Computed values

## Sr3Zn2Sb4 [C2/m], element: Sb
r2SCAN, calibrated results
¹²¹Sb Mössbauer isomer shift: 0.70 mm/s

## Cu$_3$SbSe$_4$ [I-42m], element: Sb
r2SCAN+rVV10, calibrated results
¹²¹Sb Mössbauer isomer shift: -2.46 mm/s